Zr2Ir [I4/mcm, #140]; LDA; modulus of rigidity: 31 GPa; elastic modulus (E): 86 GPa
Pd5PbSi(001) surface [P4/mmm, #123]; r²SCAN (remark: on the Pd side of (001), next to Pd); E_a(H2O* dissociation, r2SCAN): 1.23 eV; dissociative adsorption barrier of gas-phase H2O (r2SCAN): 0.83 eV; DFT-r2SCAN energy of side-by-side H2O dissociation products: 0.09 eV; transition-state (TS) energy for H2O splitting at the r2SCAN level: 0.826 eV
MnNi3Ge2 [P21/m, #11]; r²SCAN; cell volume per atom: 12.6 Å^3/atom
Ba2LuSbO6 [Fm-3m, #225]; r²SCAN; magnetization M: 0.00 μ_B/atom
cadmium diarsenide (CdAs2) [P21/c, #14], (100)-oriented surface; RPBE (remark: relaxed again to a volume 10% larger than its try's); E_ads(H) from RPBE: 0.82 eV
gold(I) sulfide (Au2S) [Pn-3m, #224]; B3LYP; magnetization M: 0.00 μ_B/atom
Ga2GeO5 [P-1]; HSE; calculated direct gap E_g^dir: 4.70 eV; bandgap calculated with spin–orbit coupling (SOC): 4.61 eV
SbTe2F6 [P-1]; r2SCAN+rVV10; E_f: -2.00 eV/atom
Bi8In4CrNb3O28 [P1, #1]; r²SCAN; cell volume per atom: 14.3 Å^3/atom
Ti5TaC3(100) surface [C2/m, #12]; r²SCAN (remark: on the Ti4Ta2C3 side of (100), next to Ta and Ti); DFT-r2SCAN energy of side-by-side H2 dissociation products: -1.95 eV
NaGeSbO5 [C2/c, #15]; HSE; calculated direct gap E_g^dir: 4.23 eV; bandgap calculated with spin–orbit coupling (SOC): 4.24 eV
CoSc7Br12 [R-3, #148]; r²SCAN; volumetric mass density: 4.10 g/cc; signed distance to the hull of all other phases (positive above): -12 meV/atom; cohesive energy (E_coh): 4.13 eV/atom
Hf15HgC8N8 [P1], (01-1) surface; r²SCAN; surface energy per unit area: 2.06 J/m^2
Ba2TeBr2 [Pnma, #62]; DD-RSH-CAM with spin-orbit coupling; calculated difference between the lowest direct and fundamental band gaps (E_dir − E_g) in DD-RSH-CAM: 0.00 eV
Nb2CS MAX phase(0001) surface [P63/mmc, #194]; r²SCAN; surface energy per unit area: 1.01 J/m^2
Sc4SbTe4 [C2/m, #12]; r2SCAN+rVV10; magnetization M: 0.00 μ_B/atom